DFT results

Task: estimate the revTPSS result for MgZn3Hg2TeSSe4 (Cm) (1 + 1 superlattice) (remark: doubtful: it includes the strain energy of another functional's geometry).
Answer: formation energy -0.5 eV/atom

Task: estimate the r²SCAN result for TaTiNb4Mo6 (Cmmm) (1 + 1 superlattice).
Answer: formation energy -0.1 eV/atom